Calculations on the first intermediate in the aqueous cleavage of the Si-O bond of SiF2-O in the ring SiF2O(SiH2O)4 (a cluster model of SiO2) by acid hydrolysis with H3O⁺ (3 further explicit waters, etchant at 1 mol/L, associative path; at this point: adduct) with ωB97M-V/SMD//B3LYP-D4 yield a WBI(Si–O_leaving) of 0.66, a central Si atomic charge (IAO) of 1.99 e and a leaving O atom charge (IAO) of -1.00 e. With ωB97M-V/SMD//B3LYP-D4, we obtain for the seventh transition state in the aqueous cleavage of the Si-O bond of SiF3-OSi(NH2)3 (a cluster model of silicon oxynitride) by HF2⁻ (3 further explicit waters, etchant at 1 mol/L, associative path; at this point: Si-O breaks) a WBI(Si–O_leaving) of 0.05, a central Si atomic charge (IAO) of 2.08 e and a leaving O atom charge (IAO) of -0.91 e. With ωB97M-V/SMD//B3LYP-D4, we obtain for the third transition state in the aqueous cleavage of the Si-O bond of Si(OSiH3)(OH)2-OSiH3 (a cluster model of SiO2) by water (helped by H2PO4⁻) (3 further explicit waters, etchant at 1 mol/L, associative path; at this point: Si-O breaks and H transfer) a WBI(Si–O_leaving) of 0.43, a central Si atomic charge (IAO) of 1.86 e and a leaving O atom charge (IAO) of -0.92 e. With ωB97M-V/SMD//B3LYP-D4, we obtain for the intermediate in the aqueous cleavage of the Si-O bond of Si(OH)3-OSiH3 (a cluster model of SiO2) by OH⁻ (no further explicit waters, etchant at 1 mol/L, associative path; at this point: adduct) a WBI(Si–O_leaving) of 0.52, a central Si atomic charge (IAO) of 1.86 e and a leaving O atom charge (IAO) of -1.05 e. Calculations on the third intermediate in the aqueous cleavage of the Si-O bond of Si(OSi(OH)3)(OH)2-OSi(OH)3 (a cluster model of SiO2) by HF with H3O⁺ (3 further explicit waters, etchant at 1 mol/L, its parts already together, associative path; at this point: adduct) with ωB97M-V/SMD//B3LYP-D4 yield a WBI(Si–O_leaving) of 0.30, a central Si atomic charge (IAO) of 1.95 e, a leaving O atom charge (IAO) of -0.85 e and a Wiberg bond order (WBO) of the new silicon–fluorine bond of 0.55. Calculations on the first transition state in the aqueous cleavage of the Si-O bond of SiF3-OSi(OH)3 (a cluster model of SiO2) by acid hydrolysis with H3O⁺ (3 further explicit waters, etchant at 1 mol/L, associative path; at this point: Si-O forms) with ωB97M-V/SMD//B3LYP-D4 yield a WBI(Si–O_leaving) of 0.73, a central Si atomic charge (IAO) of 2.09 e, a leaving O atom charge (IAO) of -1.02 e and a Si-O Wiberg bond order (forming bond) of 0.22. With ωB97M-V/SMD//B3LYP-D4, we obtain for the second transition state in the aqueous cleavage of the Si-O bond of Si(CH3)2F-OSiH3 (a cluster model of a low-k organosilicate) by H3PO4 (3 further explicit waters, etchant at 1 mol/L, associative path; at this point: Si-O breaks and 3 H transfers) a WBI(Si–O_leaving) of 0.36, a central Si atomic charge (IAO) of 1.70 e and a leaving O atom charge (IAO) of -0.94 e. With ωB97M-V/SMD//B3LYP-D4, we obtain for the first transition state in the aqueous cleavage of the Si-O bond of Si(C2H5)(OH)2-OSiH3 (a cluster model of a low-k film or a silane's monolayer) by HF (3 further explicit waters, etchant at 1 mol/L, associative path; at this point: Si-F forms and H transfer) a WBI(Si–O_leaving) of 0.61, a central Si atomic charge (IAO) of 1.80 e, a leaving O atom charge (IAO) of -1.04 e and a Si-F Wiberg bond order (forming bond) of 0.24.